Calculations on P42/mnm IrO2(100) on F-43m SiC(110) with r²SCAN+rVV10 yield a shortest distance across the interface of 1.67 Å and an interfacial dipole of 0.291 eV. Calculations on HfSe3(001) [P21/m] with a GeO2(10-10) [P3121] overlayer with r²SCAN+rVV10 yield a shortest distance across the interface of 2.38 Å. Calculations on InSe(0001) [P63/mmc] with an AlTi4N3(0001) [P63/mmc] overlayer with r²SCAN+rVV10 yield a shortest distance across the interface of 2.45 Å and an interfacial dipole of -0.255 eV. With r²SCAN+rVV10, we obtain for P63/mmc Ru(10-10) on Pnma GeSe(100) a shortest distance across the interface of 2.36 Å and an interfacial dipole of 0.928 eV. Calculations on BaTiO3(11-20) [R3m] with a Cr2AlC(10-10) [P63/mmc] overlayer with r²SCAN+rVV10 yield a shortest distance across the interface of 1.82 Å and an interfacial dipole of 0.779 eV. Calculations on SiO2(10-10) [P3221] with a BaSb2O6(10-11) [P-31m] overlayer with r²SCAN+rVV10 yield a shortest distance across the interface of 1.63 Å. Calculations on AlGaN2(100) [Pmc21] [wurtzite (11-20)] with a HfH2(101) [I4/mmm] overlayer with r²SCAN+rVV10 yield a shortest distance across the interface of 2.13 Å and an interfacial dipole of -0.592 eV. Calculations on P-3m1 HfTe2(0001) on P-4m2 InGaAs2(112) [zincblende (110)] with r²SCAN+rVV10 yield a shortest distance across the interface of 3.58 Å and an interfacial dipole of 0.00865 eV. Calculations on BaB2O4(11-20) [R3c] with an Ag(110) [Fm-3m] overlayer with r²SCAN+rVV10 yield a shortest distance across the interface of 2.14 Å and an interfacial dipole of 1.62 eV. Calculations on MgSiAs2(100) [I-42d] with a Ti2GaN(0001) [P63/mmc] overlayer with r²SCAN+rVV10 yield a shortest distance across the interface of 2.41 Å and an interfacial dipole of 0.499 eV. With r²SCAN+rVV10, we obtain for Al4CO4(110) [Cmc21] with an Au(111) [Fm-3m] overlayer a shortest distance across the interface of 2.31 Å and an interfacial dipole of -0.0703 eV. With r²SCAN+rVV10, we obtain for Pm-3m RuAl(110) on I-42m Zr3GeO8(001) a shortest distance across the interface of 1.78 Å and an interfacial dipole of 0.00616 eV. With r²SCAN+rVV10, we obtain for P6/mmm ZrB2(0001) on P63/mmc GaSe(0001) a shortest distance across the interface of 2.67 Å and an interfacial dipole of 0.0278 eV. Calculations on Pm-3m FeNi3(100) on Pa-3 SrN2O6(100) with r²SCAN+rVV10 yield a shortest distance across the interface of 1.77 Å and an interfacial dipole of 0.0572 eV. Calculations on Pm-3m ScAl3(100) on R-3m CuAlO2(01-12) with r²SCAN+rVV10 yield a shortest distance across the interface of 1.84 Å and an interfacial dipole of 0.442 eV. With r²SCAN+rVV10, we obtain for La2O3(110) [Ia-3] with a RuAl(110) [Pm-3m] overlayer a shortest distance across the interface of 1.77 Å and an interfacial dipole of 2.54 eV. Calculations on GaN(11-20) [P63mc] with a Cu(100) [Fm-3m] overlayer with r²SCAN+rVV10 yield a shortest distance across the interface of 2.02 Å and an interfacial dipole of -0.00147 eV. With r²SCAN+rVV10, we obtain for MgS(100) [Fm-3m] with a Nb3Au(100) [Pm-3n] overlayer, lattice match 2 a shortest distance across the interface of 2.55 Å and an interfacial dipole of 1.42 eV. Calculations on Fm-3m ThN(100) on Pnma Ca2Sn(001) with r²SCAN+rVV10 yield a shortest distance across the interface of 2.52 Å and an interfacial dipole of -0.182 eV. Calculations on NaYS2(0001) [R-3m] with a Ru(0001) [P63/mmc] overlayer with r²SCAN+rVV10 yield a shortest distance across the interface of 2.97 Å and an interfacial dipole of 1.89 eV. Calculations on SiO2(101) [P41212] with a CaF2(111) [Fm-3m] overlayer with r²SCAN+rVV10 yield a shortest distance across the interface of 1.59 Å and an interfacial dipole of -2.44 eV. Calculations on AgSbF6(110) [Ia-3] with a Nb2Se(100) [C2/m] overlayer with r²SCAN+rVV10 yield a shortest distance across the interface of 2.05 Å and an interfacial dipole of -2.09 eV. With r²SCAN+rVV10, we obtain for C(110) [Fd-3m] with a PdTe2(0001) [P-3m1] overlayer, lattice match 2 a shortest distance across the interface of 2.25 Å. With r²SCAN+rVV10, we obtain for AgAlO2(10-10) [P63/mmc] with a TiN(100) [Fm-3m] overlayer a shortest distance across the interface of 2.00 Å and an interfacial dipole of -1.00 eV.